Simulation summary

r²SCAN predicts that ScPt3B [Pma2] has a density of 14.33 g/cm³, a cohesive energy of 6.35 eV/atom and a states at Fermi level of 0.24 per eV per atom.

GGA-PBEsol predicts that Li₅V₄N₈ [P1] has a bulk modulus of 81 GPa.

r2SCAN+rVV10 gives LiLa3Y3Al3Se14 [P1] a density of 5.22 g/cm³, an energy above competing phases of 90 meV/atom and a cohesive energy of 4.95 eV/atom.

r2SCAN+U gives FeTi₆SbO₁₆ [P2] a lowest optical vibration at Γ of 134 cm⁻¹.

r²SCAN gives PbLa2S4 [I-42d] a shear modulus of 29 GPa and a Young's modulus of 77 GPa.

perturbation theory (r2SCAN) predicts that SnGeSeS [Pmc21] (temperature: 900, bands: hse06, carriers: electrons, doping: 19) has an electronic permittivity, as AMSET was given it of 13.2.

r²SCAN predicts that Al₂Th₂O₅S₂ [I4/mmm] has a shear modulus of 64 GPa and a Young's modulus of 164 GPa.

r2SCAN+rVV10 predicts that AgTe [Fm3̄m] has a plasma frequency along a of 7.26 eV, a plasma frequency along b of 7.26 eV, a plasma frequency along c of 7.26 eV and a highest plasma frequency of any direction of 7.26 eV.

PBE0 gives Li6TaTe4I3 [R3] a volume of 32.4 Å³/atom.

r²SCAN predicts that CuB₃SeS₃ [Immm] has a lattice thermal conductivity along b at 300 K by the Boltzmann equation in r2SCAN of 10.52 W/(m K), a lattice thermal conductivity along c at 300 K by the Boltzmann equation in r2SCAN of 2.55 W/(m K), a free path beyond which half of the heat is carried at 300 K by the Boltzmann equation in r2SCAN of 16.4 nm, a mean lattice thermal conductivity with one isotope of each element at 300 K by the Boltzmann equation in r2SCAN of 5.78 W/(m K), a share of the heat-carrying phonons' scattering that is by four-phonon collisions at 300 K by the Boltzmann equation in r2SCAN of 10.2 % and a lattice thermal conductivity in its best direction at 300 K by the Boltzmann equation in r2SCAN of 10.52 W/(m K).

r²SCAN predicts that TaBO₄ [I4₁/a] has a bulk modulus of 321 GPa.

r²SCAN gives RbIrTaO₆ [P4₁22] a volume of 15.2 Å³/atom.